According to DFT-r2SCAN, C14 Laves phase TaCo2 (under uniaxial strain of +4.5% in the [11-20] direction) has a unit cell dimension c of 7.625 Å, a theoretical density of 13.12 g/cc, an average nearest-neighbour interatomic distance of 2.470 Å, a shortest Co–neighbor distance in the first coordination shell of 2.346 Å, a d_max from Co to its first coordination shell of 2.466 Å and a mean transverse normal strain of -1.163 %. When unstrained TaCo2 (C14, P63/mmc) is measured, a = 4.838, c = 7.835 Å. When unstrained TaCo2 (α, MgZn2 type, P63/mmc) is measured, the density is 12.73 g/cm³ (X-ray density, X-ray diffraction).
At the r²SCAN-L level, CrZn3Se4 (P-43m, no. 215) (ferromagnetic) shows a D(E) averaged from about 0.4 eV below to about 0.4 eV above E_F of 0.456 states/eV per atom, a spin polarization near the Fermi level of 100 % and a largest local spin magnetic moment μ_spin of 3.514 μB.
At the PET-MAD-S 1.6+D3(BJ) (machine-learned potential) level, In2TeSe (P-6m2, no. 187) (P-6m2 chemical order, 0% hetero-pairs) shows a second-order elastic constant C44 of 10.74 GPa, a highest Γ-point phonon frequency of the simulation cell of 219.8 cm^-1, an E_rel (reference: P-6m2 ordering, 33% unlike pairs) of 2.712 meV/atom and a polycrystalline Poisson's ratio ν (Hill average) of 0.263.
According to rev-vdW-DF2, ZrTaS2Te2 (P3m1, no. 156) (under uniaxial strain of -3.6% in the [1-100] direction) has a cell volume per atom of 23.8 Å³/atom.